First-principles data

[hybrid DFT (HSE06)] Ba3 Fe2 O6 (No. 139): calculated direct band gap = 3.18 eV
[DFT (r2SCAN)] In1 O6 V2 (No. 12): density ρ = 5.05 g/cm³, cohesive energy of the solid = 5.56 eV per atom
[r2SCAN+rVV10, with faces that a learned potential relaxed and DFT didn't] Ag1 Cd1 Cu1 S4 Si1 (No. 7): E_form of a 5 nm particle from MLFF-relaxed slabs not re-relaxed in DFT = -0.513 eV per atom
[r2SCAN+rVV10] CuC2N4H3 (No. 14): net spin moment = 0.00 μB/atom
[r2SCAN+rVV10] K2Ag2GeS4 (Fddd): shear modulus = 13 GPa, Young's modulus = 34 GPa
[DFT (r2SCAN)] ordered Mg0.5Cd0.25Zn0.25S (No. 121): density ρ = 3.29 g/cm³, formation energy ΔE_cp relative to the most competing phases = 20 meV atom⁻¹, cohesive energy of the solid = 3.48 eV per atom
[DFT (r2SCAN)] CaPt2Zn4 (I4/mmm): cell volume per atom = 16.1 Å3/atom
[hybrid DFT (HSE06)] KC4ON3H2 (No. 14): calculated direct band gap = 5.13 eV
[DFT (r2SCAN)] B2 Co2 La1 (No. 139): shear modulus = 87 GPa, Young's modulus = 218 GPa
[DFT (r2SCAN)] As1 Hf2 Zr1(011) surface (No. 63): work function φ = 4.15 eV
[HSE06+D3] Ba3 Ga4 O9 (No. 2): formation energy from the elements = -2.47 eV per atom
[hybrid DFT (HSE06)] β-Ga2Se3: calculated direct band gap = 2.14 eV; vs expt.: band gap 1.98 eV (β, 300 K, electrical)
[DFT (r2SCAN)] CF-type CaAl2O4: electronic part of the relative permittivity at the r²SCAN level = 3.34
[r2SCANh] Ba1 Cu1 Te2 (No. 129): density ρ = 6.10 g/cm³, formation energy ΔE_cp relative to the most competing phases = 31 meV atom⁻¹
[DFT (r2SCAN)] Dy1 Ir1 Si1 (No. 62) (remark: 4f moments left out): net spin moment = 0.00 μB/atom
[DFT (r2SCAN)] Gd3 Rh2 Tl3 (No. 189): shear modulus = 30 GPa, Young's modulus = 81 GPa
[r2SCAN+rVV10] 8H-ZnS(11-21) surface (No. 186): E_surf = 0.78 J m-2
[DFT (r2SCAN)] SnIrSe (P21/c): formation energy from the elements = -0.46 eV per atom
[r2SCAN+rVV10] orthorhombic perovskite SrZrO3(100) surface (No. 62): E_surf = 1.53 J m-2
[DFT (r2SCAN)] B90 Hf44 W1 (No. 65): formation energy from the elements = -1.05 eV per atom
[DFT (r2SCAN)] TiCuGa2 (P4/mmm), (101) surface: E_surf = 1.76 J m-2
[an estimate of Ce³⁺'s light (r2SCAN+U ΔSCF and a learned potential's force constants)] Ga1 O6 Y3 (No. 36): predicted Stokes shift ΔS of the Ce³⁺ activator = 0.45 eV, estimated FWHM of each of the two Ce³⁺ emission bands at 300 K = 283 meV
[RPBE] Bi1 Sc3 Te2(01-12) surface (No. 166): E_ads(H) from RPBE = -0.66 eV
[hybrid DFT (HSE06)] ordered CuAlTe0.5S1.5 (No. 5): HSE06 hole complexity factor = 1.2, hole mass m_h along the lowest-mass direction with the HSE06 hybrid functional = 0.61 m_0, HSE06 hole effective mass along the heaviest direction = 1.73 m_0, smallest HSE06 direct gap between the top two valence bands near the band edge = 0.05 eV, assured hole Fermi surface complexity factor (HSE06) = 1.1, assured hole DOS mass m_dh calculated with the HSE06 hybrid functional = 0.92 m_0